Calculations on the reaction Si-O + H2O → Si-OH + H-O of one molecule with one Si-O bond in amorphous SiOCN with 11% H (modelled as Si40O40N18C10H14) (at one 1.66 Å bond picked as typical, with the attacked Si bonded to 2 O, 1 N and 1 C, and the leaving O to 2 Si at an angle of 120° to the bond) with r²SCAN on r²SCAN+rVV10 geometries (remark: not checked against measurements; the glass is a bond-switching model) yield an E(pre-reaction complex) − E(empty glass) − E(free molecule) of -0.31 eV.
With transition-state theory on r²SCAN+rVV10, we obtain for the reaction O-[C3H9Si]* + Hf(NMe2)4 → O-Hf(NMe2)3* + [C3H9Si]NMe2 (Hf(NMe2)4 = tetrakis(dimethylamido)hafnium) at a full inhibitor layer of (dimethylamino)trimethylsilane (bound by SiMe3(NMe2) + H* → SiC3H9* + C2H7N; 3.4 per nm²) on amorphous InGaZnO₄ with 6.9 OH per 100 Å² of surface (1.16 nm² cell, gas at 10 Pa) (remark: not checked against measurements; from a constrained structure, not a true saddle; one patch of a glass that a learned potential made; the slab has a lower form; with estimated vibrations) a log10 of the forward prefactor in s⁻¹ at 250 °C, with the adsorbed state as the initial state of 9.6 and a base-10 logarithm of the unimolecular rate constant from the adsorbed state in s⁻¹ at 250 °C of -15.8.
Calculations on gaseous cyclo[C(CH2CH3)CH2CH2CH2CH2CH] with PBE0-D3(BJ) yield a permanent electric dipole moment of 0.28 D, an E_HOMO of -6.55 eV, a computed ΔE_HOMO-LUMO of 6.38 eV, a zero-point energy (ZPE) of 533.2 kJ/mol and a molar entropy in the standard state at 298 K of 371 J/(mol K).
With ωB97M(2)//PBE0-D3(BJ), we obtain for the gas-phase reaction Rh(Me-amd)3 + NH3 → Rh(NH2)(Me-amd)2 + HMe-amd (Me-amd: N,N'-dimethylacetamidinato) (remark: not checked against measurements) an enthalpy change of the reaction at 298 K of 125.8 kJ/mol.
With r²SCAN + a Boltzmann size-effect model, we obtain for beta-ZrSi [Cmcm] ((101) top surface, current in that plane and perpendicular to [10-1], single crystal with fully diffuse surfaces) (remark: not checked against measurements; its bulk resistivity comes from a calculation that missed its lab check) a ρ_film (5 nm, 295 K) of 28.3 uOhm cm, a ρ_film (10 nm, 295 K) of 21.8 uOhm cm and a ρ_film (20 nm, 295 K) of 18.0 uOhm cm.
With r²SCAN+rVV10, we obtain for the etch step (*O)3SiF + CH3F(g) → (*O)2SiF2 + *OCH3 (CH3F breaking the Si-O back bond) on hydroxylated α-cristobalite SiO₂(101) (4.9 OH/nm², single silanols) (1.63 nm² cell) a Si-F distance at the transition state (a bond that the reaction forms) of 1.71 Å, a O-C distance at the transition state (a bond that the reaction forms) of 2.19 Å, a scissile F–C bond length in the transition structure of 2.09 angstrom, a scissile Si–O bond length in the transition structure of 1.74 angstrom and a transition-state imaginary frequency ν‡ (lower limit) of 455 cm-1.
With PBEsol on r²SCAN+rVV10 geometries, we obtain for a (101) superlattice of rutile TiO2 and ZrO2 (1 and 1 cation planes in turn, stress-free, space group Pc, the ideal rutile cell's axes) (remark: not checked against measurements) an average Born effective charge of Ti along the a axis of 5.59 e, a mean Ti BEC along b of 5.85 e, an average dynamical effective charge of titanium in the c direction of 6.46 e, an average Born effective charge of Zr along the a axis of 5.54 e, a mean Zr BEC along b of 5.74 e and an average dynamical effective charge of zirconium in the c direction of 7.05 e.
With r²SCAN, we obtain for a Ga atom (bonded to 4 O; 3.95 Å from the defect) at an O vacancy holding one H (charge +1; as H on metal; the missing O was bonded to 2 Ga and 1 Zn; nearest metals Ga at 1.8 Å, Ga at 2.1 Å, Ga at 3.2 Å, Zn at 3.4 Å and Zn at 3.4 Å) in a-In–Ga–Zn–O with cation ratio In:Ga:Zn = 1:1:2 (remark: not checked against measurements; a learned potential made the glass; includes a lasting rearrangement of the glass; without the cell's charged background, about 0.2 eV higher per unit of positive charge; with the core hole its sign may differ) an initial-state contribution to the Ga 1s binding energy shift from the average over Ga atoms in the defect-free film of -0.21 eV and an initial-state gallium 1s core-electron binding energy minus that of the same atom without the defect of -0.03 eV.
With CCSD(T)//ωB97X-D3(BJ), we obtain for the gas-phase DEA reaction SbH₃ + e⁻ → SbH₂⁻ + H (remark: not checked against measurements) a thermodynamic energy threshold E_thr at 0 K of 1.44 eV.
With HSE06 + Boltzmann transport with a constant relaxation time, we obtain for monoclinic CoSb₂ [P2₁/c] (r2SCAN structure, axes b < a < c) (remark: the same calculation in r2SCAN missed its lab check on Hall coefficients for a constant mean free path; a component's sign depends on the scattering that is assumed) an ordinary ⟨R_H⟩ (295 K, B → 0, orientation average) of 71.5 ×10⁻¹⁰ m³/C.
Calculations on the reaction B-O + H2O → B-OH + H-O of one molecule with one B-O bond in Si₂₈B₆P₄O₇₅ glass (a borophosphosilicate with Si, B and P in the atomic proportions 14:3:2) (at one 1.37 Å bond picked as typical, with the attacked B bonded to 3 O, and the leaving O to 1 B and 1 Si at an angle of 138° to the bond) with PBE0-D3(BJ) on r²SCAN+rVV10 geometries (remark: the glass is a bond-switching model) yield a computed supercell bandgap at the Γ point prior to insertion of the molecule of 7.73 eV, a computed cell bandgap at the Γ point with the molecule adjacent, prior to reaction of 7.72 eV, a computed transition-state band gap at Γ of 7.75 eV and a computed supercell band gap at Γ in the product state of 7.83 eV.
Calculations on Na_Ga in hexagonal GaN (net spin 3 μB at charge +1 and 2 μB at charge 0) with HSE06 + one-dimensional multiphonon theory (remark: the spin is unsure; from an extrapolated curve; such values missed their lab check badly, and real capture can be far faster) yield a direct MPE hole capture cross section at 300 K (initial charge 0) of 7.4e-15 cm², a direct MPE hole capture cross section at 150 K (initial charge 0) of 1.1e-14 cm², a direct MPE hole capture cross section at 450 K (initial charge 0) of 5.6e-15 cm², a C_p (300 K, direct multiphonon capture, defect charge q = 0 before capture) of 7.4e-08 cm³/s and an E_a(σ_p) near 300 K, q = 0 before capture of -0.02 eV.
With RPBE//r²SCAN+rVV10, we obtain for the reaction O-H* + O-Hf(NEtMe)3* → (O)2Hf(NEtMe)2* + HNEtMe (later ligand exchange; following O-H* + Hf(NEtMe)4 → O-Hf(NEtMe)3* + HNEtMe; the grafted Hf is bonded to two O and one OH of the surface) on hydroxylated ZrO₂ (monoclinic) (001), 7.5 bridging OH/nm^2 (1.07 nm² cell) (remark: r2SCAN+rVV10 missed its lab check on barriers) a ΔE‡ of 0.25 eV, a reverse activation barrier measured from the adsorbed final state of 1.18 eV and an E_a,overall incl. desorption (largest energy increase from any state to a later one) of 0.25 eV.
Calculations on eta2-CuAl with r²SCAN with spin–orbit coupling (remark: not checked against measurements) yield a specific Sharvin conductance, (111) plane of 0.630 ×10¹⁵ S/m² and a ⟨G/A⟩ in the ballistic limit, averaged over all plane normals of 0.612 ×10¹⁵ S/m².
With r²SCAN+rVV10, we obtain for the reaction OH* + CF3COOH → O2CCF3* + H2O (surface group's replacement) on hydroxylated MgO(111) (bridging OH coverage 13.1 nm⁻²) (0.91 nm² cell) (remark: the saddle covers only a later part of the step; the saddle may be that of another motion) a ZPE correction to E_a (initial state of the path as reference) of 0.00 eV and a ZPE(TS) − ZPE(separated reactants) of -0.02 eV.
With r²SCAN with spin–orbit coupling, we obtain for Lu₂NiSn₆ [Cmmm] (r2SCAN structure, axes a < c < b) a mean Fermi velocity v_F of 8.21 ×10⁵ m/s.
Calculations on the surface reaction NCH₂CHN_ads → CH₂CHN_ads + N_ads on NiAl(110), Al/Ni termination with harmonic transition-state theory on optB88-vdW//rev-vdW-DF2 (remark: the same calculation in rev-vdW-DF2 missed its lab check on barriers) yield a log10 of the forward rate coefficient in s⁻¹ at 200 °C of -0.4, a log10 of the forward rate coefficient in s⁻¹ at 300 °C of 2.1, a log10 of the forward rate coefficient in s⁻¹ at 400 °C of 3.9 and a log10 of the backward rate constant in site⁻¹ s⁻¹ at 300 °C and unit coverages of 2.7.
Calculations on Cd-doped rocksalt ZnO with 16.7% of the cation sites substituted (stress-free, one quasi-random Zn40Cd8O48 cell) with GGA-PBEsol (remark: not checked against measurements) yield an a-axis length of 4.345 angstrom.
With LDA, we obtain for La,Ce-codoped polar orthorhombic (Pca2_1) Hf₀.₅Zr₀.₅O₂ with La on 6.25% and Ce on 3.12% of the cation sites and compensating vacancies on 1.56% of the O sites (stress-free, one quasi-random Zr15Hf14La2CeO63 cell, single domain, axis 1 the long one and 3 along the polarization as counted from fluorite) (remark: not checked against measurements) a piezoelectric charge coefficient (d33) of -3.4 pm/V, a piezoelectric charge coefficient (d31) of 0.4 pm/V, a piezoelectric charge coefficient (d32) of -2.7 pm/V, a piezoelectric charge coefficient (d15) of -0.9 pm/V, a piezoelectric charge coefficient (d24) of 9.2 pm/V and an effective d33,f of a film clamped by its substrate, along c of -4.25 pm/V.
Calculations on NH2NH adsorbed on N/Ti-terminated TiN(100) with rev-vdW-DF2 yield a total net Bader charge summed over the adsorbate atoms of -0.54 e, a work function change upon adsorption at one adsorbate per 1.07 nm² of -0.35 eV and a top harmonic vibrational frequency of the adsorbed species of 3365 cm-1.
Calculations on the reaction Al(hfac)Cl2* → Al(hfac)Cl* + Cl* on Al-terminated θ-CuAl2(001) (hfac: hexafluoroacetylacetonate) with harmonic transition-state theory on RPBE//rev-vdW-DF2 yield a log10 of the forward rate coefficient in s⁻¹ at 200 °C of 8.4, a log10 of the forward rate coefficient in s⁻¹ at 300 °C of 9.1, a log10 of the forward rate coefficient in s⁻¹ at 400 °C of 9.7, a log10 of the backward rate constant in site⁻¹ s⁻¹ at 300 °C and unit coverages of 5.4 and a log10 of the reaction probability per gas-surface collision at 300 °C of -3.3.
With HSE06 on r²SCAN+rVV10 geometries, we obtain for SrZrO₃ (structure type: defect pyrochlore) (stress-free) (remark: not checked against measurements; the defect-pyrochlore cell's phonons weren't tested) an energy above the perovskite phase of 1557.1 meV per formula unit.
Calculations on the removal of one surface atom as IrCl2(g) on Ir(111), with a quarter layer of O in fcc hollows (2×2), after adsorbing 11.8 Cl per nm² (1.02 nm² cell) with RPBE//r²SCAN+rVV10 (remark: not checked against measurements; a rebuilt layer, which a real surface needn't reach; an upper bound; its electronic state is in doubt; r2SCAN+rVV10's magnetism here may be an artefact) yield a lowest removal energy found among the sites, with any ligands supplied by the surface of 2.66 eV.
Calculations on gaseous Ti(OH)3⁻ (singlet, anion of: trihydroxotitanium) with B2GP-PLYP-D3(BJ)//ωB97X-D3(BJ) yield a singlet–triplet splitting ΔE_ST (triplet minus singlet, no ZPE) of 0.24 eV.